Simulation summary

We ran r²SCAN+rVV10 on the band of the skeletal bend at CH bonded to two C and Ru (mixed with the bend of CH bonded to two C and Ru; skeletal bend at Ru bonded to five C and two O; the higher in wavenumber of 2 such; one mode per cell) at the reacting site before the step O-Ru(C5H5)* + H2O + H2O → O-Ru(OH)* + CpH + H2O (earlier: RuCp2 binds at O-H and loses Cp as CpH) on alpha-cristobalite SiO2 (101) surface carrying 4.9 × 10¹⁴ single silanols/cm² (1.6 nm² surface cell) (remark: not checked against measurements) and found that its IR band intensity per simulation cell (electric field along the surface normal) is 1.9 km/mol.